Computed values

compound; symmetry; system; method; remark; EA [eV]; expt.
GdSeO3Cl; Pnma; (010) surface, 7.0 Å film; DFT (PBEsol); -; 4.25; -
(11-20)-oriented ZnSe surface; R3m; thickness t = 8.0 Å; r2SCAN meta-GGA; -; 3.47; ZnSe (F-43m): electron affinity 3.9 eV
(100)-oriented BiBaS2F surface; P4/nmm; thickness t = 6.3 Å; DFT-LDA; -; 4.30; -
AuBa2Sb; -; (110) surface slab, about 12 Å thick, orientation given in the ordered crystal's axes, with arsenic in place of the outermost antimony; r2SCAN meta-GGA; -; 2.24; -
Pb2SnS2Te; P-3m1; (10-10) surface, 3.7 Å film; r2SCAN meta-GGA; doubtful: the cell's symmetry or starting geometry may have kept it from a lower structure; 3.60; -
FrLiZnPo2; I-4m2; (100) surface, 6.8 Å film; r2SCAN meta-GGA; -; 2.97; -
(11-20)-oriented ordered Mg0.25Zn0.75S0.75Se0.25 surface; P3m1; thickness t = 9.7 Å; DFT-LDA; -; 3.99; -
(010)-oriented ordered In0.5Ga0.5P0.5As0.5 surface; Pmm2; thickness t = 18.3 Å; DFT (PBEsol); -; 4.34; -
(110)-oriented AgScCs2F6 surface; Fm-3m; thickness t = 9.5 Å; r2SCAN+rVV10; -; 3.10; -
(010)-oriented Zn2Pb3S5 surface; C2/m; thickness t = 8.2 Å; r2SCAN meta-GGA; -; 3.38; -
(110)-oriented MoCsO3 surface; P21/m; thickness t = 8.0 Å; BLYP; -; 2.22; -
(11-20)-oriented ordered Cd0.2Zn0.8Se0.4Te0.6 surface; R3m; thickness t = 4.2 Å; DFT-LDA; -; 3.36; -
LaTeO4F; C2/m; (010) surface, 7.6 Å film; DFT-LDA; -; 4.51; -
InAlAsSb; Pmn21; (110) surface, 11.2 Å film; SCAN+rVV10; -; 3.92; -
TiS3; Cmcm; two-dimensional structure, layer count 3; revTPSS; -; 5.09; -
Pt3Ti2Se10; C2/m; two-dimensional structure, layer count 2; HSE06+D3(BJ); -; 4.77; -